Simulation summary

Crystal & Symmetry & Theory & Remark & Result \\
\hline
orthorhombic MgFeAlO₄ & Imma & GGA-PBEsol & not the ground state & lattice constant a 5.768 Å; lattice constant b 5.819 Å; lattice constant c 8.248 Å; density 4.106 g/cm³; mean distance to the nearest neighbour 1.916 Å; mean distance from Fe to its 4 nearest neighbours 1.903 Å \\
tetragonal Ti₂CoAl & I4/mmm & r²SCAN & - & lattice constant a 4.113 Å; lattice constant c 13.77 Å \\